Computed values

r2SCAN+rVV10 gives Nd₂BaS₄ [Pnma] a nearest neighbours (Nd–S) of 2.77 Å and a nearest neighbours (Ba–S) of 3.17 Å.